Fe (Im-3m, cubic), brittle cleavage along a (110) sheet of Pd solutes occupying Fe lattice sites, Pd coverage 4.55 atoms nm⁻² or 1 per 4 primitive 1×1 cells, no net cell charge, cleavage through a 1.97 Å interlayer gap | r²SCAN+rVV10 on rescaled PBEsol geometries (remark: not checked against measurements) | change in work of separation per Pd solute atom vs. the undoped crystal, without surface relaxation -0.60 eV | σ_max of the rigid traction–separation curve (estimated at the PBEsol peak position) 32.9 GPa | relative change in peak traction with respect to the pure crystal, estimated at the PBEsol peak opening -5.7 %
transition state in the aqueous cleavage of the Si-Si bond of SiH2(SiH3)-SiH3 (a cluster model of silicon) by HF with H3O⁺, 3 further explicit waters, etchant at 1 mol/L, its parts already together, direct path with no adduct; at this point: Si-F forms, Si-Si breaks and 3 H transfers | B3LYP-D4/C-PCM | length of the Si–Si bond to the leaving group 3.020 Å | abs(ν_imag) 132 cm-1 | forming Si–F bond distance 1.702 Å | angle of the bond being formed to the leaving-group bond 166 °
Zn(C3H4N2)2(H2O)4²⁺ (aq), octahedral, singlet, ligand bound by 2 ring N, protonated at ring N ×2; ligand, in any protonation state: imidazole | ωB97M-V/SMD//B3LYP-D4 with no outer waters | Zn partial atomic charge (IAO) 1.55 e | mean intrinsic atomic orbital charge per imidazole ligand 0.11 e | mean IAO partial charge on the H₂O ligands 0.06 e | most positive IAO partial charge among the hydrogen atoms 0.430 e
Pd2Si (P-62m, hexagonal), freestanding NW (wire axis ∥ [2-1-10], D = 0.47 nm), 8-atom Pd5Si3 repeat unit, axial transport at 300 K | RPBE on rescaled r²SCAN geometries (remark: not checked against measurements; partly reconstructed from the ideal cut; functionals differ widely on its moments) | ballistic conductance G_b 1.59 G₀ | ballistic conductance per unit area 0.687 ×10¹⁵ S/m² | ballistic conductance per unit area relative to bulk 1.91 | σ/σ_bulk (same constant τ) 1.35 | majority-spin ballistic conductance fraction G_maj/(G_maj + G_min) 45 %
pristine Ru(0001), reaction Ti(NMe2)4 → Ti(NMe2)3* + NMe2* (Ti(NMe2)4 = tetrakis(dimethylamido)titanium), slab cell with a surface area of 1.01 nm² | rev-vdW-DF2//r²SCAN+rVV10 (remark: r2SCAN+rVV10 missed its lab check on barriers; crowded by its periodic images) | activation barrier relative to the adsorbed state 0.71 eV
diamond cubic Si (Fd-3m), interstitial N next to interstitial O, charge 0, spin 1/2, about Cs symmetry, nucleus: Si with 1 O at 1.64 Å, 1 N at 1.74 Å and 2 Si at 2.32 to 2.33 Å, 2.94 Å from the atom with the most spin | DD-PBE0 on HSE06 geometries (remark: this charge is never the stable one) | ∫(ρ↑ − ρ↓) dV over the atom's Voronoi cell 0.013 electrons
gas-phase reaction [Ge(OtBu)2]2 → 2 Ge(OtBu)2 | PBE0-D3(BJ) (remark: not checked against measurements) | heat of dissociation at 298 K 99.5 kJ/mol | ΔS(298 K, 1 bar) for the reaction 221 J/(mol K)
α-cristobalite SiO2(101) with 4.9 single silanols per nm², N atom (in Cl2H2NZr; bonded to 2 H and Zr; accepting an H bond from O) of the adsorbed product of the step O-ZrCl3* + NH3 → O-ZrCl2(NH2)* + HCl (earlier: ZrCl4 binds at O-H and loses Cl as HCl), coverage 0.61 per nm² | r²SCAN+rVV10 (remark: the product may have lower forms) | r(N-H) 1.01 Å | r(N-Zr) 2.07 Å | H···A hydrogen-bond length (accepted from O) 1.81 Å | z coordinate relative to the highest non-hydrogen atom of the slab without adsorbate 1.5 Å
γ''-NbNi3, relaxed using the r2SCAN functional | LAK + Boltzmann transport with a constant mean free path (remark: the same calculation in r2SCAN missed its lab check) | Hall carrier density at 295 K from the absolute value of the average Hall coefficient 6.45 ×10²² cm⁻³ | Hall-effect mobility at 295 K per nm of carrier mean free path 0.722 cm2/V·s
CH3I* dissociation to CH3* + I* on the NiAl(110) surface exposing both Al and Ni | harmonic transition-state theory on r²SCAN+rVV10//rev-vdW-DF2 (remark: the same calculation in rev-vdW-DF2 missed its lab check on barriers) | log10(k_1/s⁻¹), forward step, T = 200 °C 11.0 | log10(k_1/s⁻¹), forward step, T = 300 °C 11.5 | log10(k_1/s⁻¹), forward step, T = 400 °C 11.9 | log10 of the site-normalized backward rate constant in s⁻¹ at unit coverages, 300 °C 0.8 | log10 of the reactive sticking probability at 300 °C 0.0
gaseous AsFBr, name: bromofluoroarsenic | ωB97M-V without VV10//ωB97X-D3(BJ) (remark: not checked against measurements) | mean static electronic polarizability ⟨α⟩ 7.89 Å^3
a-In–Ga–Zn–O with cation ratio In:Ga:Zn = 1:2:1, O vacancy holding one H (charge 0; as H on metal; the missing O was bonded to 1 In, 1 Ga and 1 Zn; nearest metals Ga at 1.8 Å, In at 2.1 Å, Zn at 2.5 Å, Ga at 2.9 Å and Zn at 3.1 Å) | r2SCAN meta-GGA (remark: not checked against measurements; a learned potential made the glass; it may ionize in a larger cell; this form is never the stable one in HSE06) | rms width of the whole ESR spectrum from In, Ga and H hyperfine coupling 224.4 mT | standard deviation σ of the entire In, Ga and H hyperfine pattern in ESR after removing the nucleus with the largest contribution 55.4 mT | participation ratio (PR) of the spin density as a fraction of a roughly 170-atom cell 0.059
monoclinic HfO2, missing oxygen atom complexed with hafnium-site indium, charge -2, spin 1/2, on the O site with 3 Hf at a mean 2.08 Å, about C1 symmetry, nucleus: Hf with 7 O at 2.08 to 2.23 Å, 3.33 Å from the atom with the most spin | PBEsol on HSE06 geometries (remark: hardly checked against measurements for such a metal; the orbital term is left out, and may be large; the isotropic part lacks core polarization) | ¹⁷⁷Hf Fermi contact hyperfine interaction -7.51 MHz | dipolar ¹⁷⁷Hf hyperfine coupling constant T (A∥ = a_iso + 2T) 3.62 MHz
a-SiCN:H with 21 at.% H (modeled as Si46N32C26H28), one He atom, migration bottleneck in a single cell, within a ring of 9 Si, 5 C and 4 N, nearest atom of the unperturbed glass 1.21 Å from the center, He–H the shortest contact at 1.74 Å | transition-state theory on r²SCAN+rVV10 (remark: not checked against measurements; the glass is a bond-switching model; bonds of the glass change; uncertain by an order of magnitude or more; a real film may be far more permeable) | decadic logarithm of the gas permeability coefficient in mol·m⁻¹·s⁻¹·Pa⁻¹ for that cell at infinite dilution and 25 °C -33.5 | decadic logarithm of the gas permeability coefficient in mol·m⁻¹·s⁻¹·Pa⁻¹ for that cell at infinite dilution and 200 °C -26.0 | decadic logarithm of the gas permeability coefficient in mol·m⁻¹·s⁻¹·Pa⁻¹ for that cell at infinite dilution and 400 °C -22.3
bare TiSi2(001) in the C54 phase, reaction MoCl5 → MoCl4* + Cl* at a full inhibitor layer of acetic acid (bound by AcOH → C2H3O2* + H*; 3.2 per nm²), slab cell with a surface area of 1.57 nm² | rev-vdW-DF2//r²SCAN+rVV10 (remark: not checked against measurements; other bonds change too; the slab has a lower form) | ΔE_rxn (separated reactants → adsorbed products) -3.01 eV
gas-phase reaction Ge(CF3)Cl3 → GeCl3 + CF3 | PBE0-D3(BJ) | reaction enthalpy for bond cleavage at 298 K 264.4 kJ/mol | ΔS(298 K, 1 bar) for the reaction 187 J/(mol K)